First-principles data

crystal, space group, system, functional, remark, result
Y2Pt6P, C2/m, "neutral Pt interstitial, 36-atom cell", WC, -, D(E) averaged from about 0.4 eV below to about 0.4 eV above E_F 0.398 states/eV per atom
sodium mercury fluoride (Na2HgF4), #12, "(001) surface, 10.2 Å film", DFT (PBEsol), -, valence band maximum below the vacuum level 6.57 eV
K2NiF4-type C2S, -, "Co substituting for Si, 1 in 5", AM05, -, total spin moment m_s of the cell 1 Bohr magnetons; maximum local spin moment 0.637 Bohr magnetons
KBr3 (potassium tribromide), #2, "(001) surface, 14.0 Å film", DFT (PBEsol), -, conduction band minimum below the vacuum level 4.24 eV
ZrSeTe, #186, "atomically thin sheet, 2 layers", rVV10, -, D(E) averaged from about 0.2 eV below to about 0.2 eV above E_F 0.262 states/eV per atom
VSe2 (vanadium diselenide), -, "As substituting for Se in a sheet, 1 in 24", DFT (PBEsol), "doubtful: the moment doesn't fit the electron count, so bands are partly filled on this k-mesh", total spin moment m_s of the cell 10.57 Bohr magnetons; maximum local spin moment 0.832 Bohr magnetons
SrPb4Se5, Immm, -, DFT (PBEsol), -, average volume per atom 28.7 A^3/atom
Pt5Pd2Zn, C2/m, "neutral Pd vacancy, 32-atom cell, from the pure elements", HSE06 hybrid DFT, doubtful: it includes the strain energy of another functional's geometry, E_form 1.51 eV
TiCuGeSi, #129, -, vdW-DF3-opt2, -, D(E) averaged from about 0.2 eV below to about 0.2 eV above E_F 0.516 states/eV per atom
AgZn2BO4, #121, -, MACE-MPA-0 (machine-learned potential), -, single-crystal elastic constant C44 68.08 GPa; polycrystalline Poisson's ratio ν (Hill average) 0.346; polycrystalline longitudinal sound velocity 5.946 km s⁻¹; polycrystalline transverse sound velocity 2.883 km s⁻¹; Debye temperature (elastic) 435.3 K
calcium rhodium boride (Ca2Rh6B), #225, "(111) surface, 14.0 Å film", r2SCAN+rVV10, -, D(E) averaged from about 0.2 eV below to about 0.2 eV above E_F 0.694 states/eV per atom
strontium rhodium silver antimonide (Sr2Rh3AgSb4), #115, "Ru substituting for Rh (4-fold site), 16.7% Ru", r2SCAN meta-GGA, -, lattice parameter a 4.638 Å; length of lattice vector c 10.66 Å; average of the 4 shortest interatomic distances from the doping site 2.723 Å; relative variation of the volume per atom 0.064 %
intermetallic Co8Ga, #139, "Zn substituting for Co (next to 11 Co and 1 Ga), 12.5% Zn", HSE06 hybrid DFT, -, D(E) averaged from about 0.4 eV below to about 0.4 eV above E_F 0.274 states/eV per atom; spin polarization P close to the Fermi level -12.33 %; total spin moment m_s of the cell 12.1 Bohr magnetons; maximum local spin moment 2.176 Bohr magnetons
Pd7Ag2, P-31m, "(10-10) surface, 8.3 Å film", DFT (PBEsol), -, D(E) averaged from about 0.2 eV below to about 0.2 eV above E_F 1.603 states/eV per atom
intermetallic La5Cu2Bi, #140, "Y substituting for La (12-fold site), 1 in 20", PET-OMAD-S (machine-learned potential), "doubtful: the cells may differ in a second way, such as a distortion that only some of them made, so their differences needn't come from the stated change", substitution energy E_sub 0.00 eV
molybdenum cobalt nickel silicide (Mo2CoNiSi2), #160, "(11-20) surface, 3.9 Å film", DFT (PBEsol), -, surface energy γ 2.16 J/m²
Ta2NbMoSe8, P-6m2, "V substituting for Nb, 1 in 4", BEEF-vdW, -, D(E) averaged from about 0.4 eV below to about 0.4 eV above E_F 0.554 states/eV per atom; total spin moment m_s of the cell 0.034 Bohr magnetons; maximum local spin moment 0.002 Bohr magnetons
intermetallic Hf2PdAu3, #99, -, vdW-DF2, -, D(E) averaged from about 0.4 eV below to about 0.4 eV above E_F 0.362 states/eV per atom
FeRh4, I4/mmm, "neutral Rh vacancy (next to 12 Rh), 25-atom cell", HSE06 hybrid DFT, not the ground state; doubtful, total spin moment m_s of the cell 25.57 Bohr magnetons
TiRu3P2, Pmc21, "(010) surface, 13.6 Å film", r2SCAN+D3(BJ), doubtful: it includes the strain energy of another functional's geometry, surface energy γ 2.82 J/m²
ordered Mg0.5Zn0.5SiN2, #82, -, DFT (PBEsol), doubtful: it relaxed to a cell whose proportions differ from the given one's by over 8%, average volume per atom 10.4 A^3/atom
FrCdP, P4/nmm, "(101) surface, 8.0 Å film", PET-MAD-S 1.6 (machine-learned potential), -, surface energy γ 0.37 J/m²
majindeite (Mg2Mo3O8), -, "Ga substituting for Mg (6-fold site), 1 in 4", DFT (PBEsol), doubtful: this method may have relaxed the cell to another structure than the given one, substitution energy E_sub 2.20 eV
intermetallic TiNbMnRu (110) surface, #216, 8.6 Å film, DFT (PBEsol), -, E_vac − E_F 4.59 eV